formula & space group & case & theory & result \\
\hline
PbFCl-type yttrium oxychloride & - & face: (0 0 1) & r2SCAN & surface energy weighted by Wulff facet area fractions 0.37 J m⁻²; fraction of the Wulff shape covered by the predominant {hkl} family 68 %; equilibrium morphology flatness 5.09; elongation of the crystal's equilibrium form 1; sphericity of the equilibrium crystal shape 0.62; formation energy ΔEf for a 5 nm crystallite -3.348 eV/atom \\
tetragonal LiNOSi & #84 & - & r2SCAN & surface energy weighted by Wulff facet area fractions 0.83 J m⁻²; fraction of the Wulff shape covered by the predominant {hkl} family 80 %; equilibrium morphology flatness 1; elongation of the crystal's equilibrium form 2.31; sphericity of the equilibrium crystal shape 0.78; formation energy ΔEf for a 5 nm crystallite -1.929 eV/atom \\
orthorhombic CClLa₂N₃ & #65 & - & r2SCAN & surface energy weighted by Wulff facet area fractions 0.62 J m⁻²; fraction of the Wulff shape covered by the predominant {hkl} family 77 %; equilibrium morphology flatness 1.22; elongation of the crystal's equilibrium form 1.53; formation energy ΔEf for a 5 nm crystallite -1.490 eV/atom \\
tetragonal tantalum oxyphosphate & #85 & - & r2SCAN & surface energy weighted by Wulff facet area fractions 1.04 J m⁻²; fraction of the Wulff shape covered by the predominant {hkl} family 50 %; equilibrium morphology flatness 2.32; elongation of the crystal's equilibrium form 1; sphericity of the equilibrium crystal shape 0.78; formation energy ΔEf for a 5 nm crystallite -2.672 eV/atom \\
KSb(BO3)2 & R-3 & - & r2SCAN & surface energy weighted by Wulff facet area fractions 0.64 J m⁻²; fraction of the Wulff shape covered by the predominant {hkl} family 57 %; equilibrium morphology flatness 1.78; elongation of the crystal's equilibrium form 1; sphericity of the equilibrium crystal shape 0.82; formation energy ΔEf for a 5 nm crystallite -2.138 eV/atom \\
CsCl-type ZnZr & - & face: (1 0 0) & r2SCAN+rVV10 & surface energy weighted by Wulff facet area fractions 2.13 J m⁻²; fraction of the Wulff shape covered by the predominant {hkl} family 48 %; equilibrium morphology flatness 1; elongation of the crystal's equilibrium form 1; sphericity of the equilibrium crystal shape 0.98; formation energy ΔEf for a 5 nm crystallite -0.028 eV/atom \\
monoclinic scandium niobate & #12 & - & r2SCAN & surface energy weighted by Wulff facet area fractions 0.79 J m⁻²; fraction of the Wulff shape covered by the predominant {hkl} family 41 %; equilibrium morphology flatness 1.02; elongation of the crystal's equilibrium form 1.25; sphericity of the equilibrium crystal shape 0.83; formation energy ΔEf for a 5 nm crystallite -3.242 eV/atom \\
Nd4CdS5F4 & P4/nmm & - & PBEsol & surface energy weighted by Wulff facet area fractions 0.59 J m⁻²; fraction of the Wulff shape covered by the predominant {hkl} family 49 %; equilibrium morphology flatness 2.03; elongation of the crystal's equilibrium form 1; sphericity of the equilibrium crystal shape 0.82; formation energy ΔEf for a 5 nm crystallite -2.583 eV/atom \\
orthorhombic BaCa₃O₉Ti₂ & #26 & - & r2SCAN & surface energy weighted by Wulff facet area fractions 0.72 J m⁻²; fraction of the Wulff shape covered by the predominant {hkl} family 46 %; equilibrium morphology flatness 1.47; formation energy ΔEf for a 5 nm crystallite -3.030 eV/atom \\
rock-salt thorium mononitride & - & - & r2SCAN & surface energy weighted by Wulff facet area fractions 1.35 J m⁻²; fraction of the Wulff shape covered by the predominant {hkl} family 60 %; equilibrium morphology flatness 1; elongation of the crystal's equilibrium form 1; formation energy ΔEf for a 5 nm crystallite -1.533 eV/atom \\
Bi2O2Se & I4/mmm & - & PBEsol & surface energy weighted by Wulff facet area fractions 0.52 J m⁻²; fraction of the Wulff shape covered by the predominant {hkl} family 28 %; equilibrium morphology flatness 1.08; elongation of the crystal's equilibrium form 1; sphericity of the equilibrium crystal shape 0.97; formation energy ΔEf for a 5 nm crystallite -0.955 eV/atom \\
orthorhombic hafnium disilicide & #59 & - & r2SCAN & surface energy weighted by Wulff facet area fractions 1.55 J m⁻²; equilibrium morphology flatness 1.17; elongation of the crystal's equilibrium form 1.14; formation energy ΔEf for a 5 nm crystallite -0.314 eV/atom \\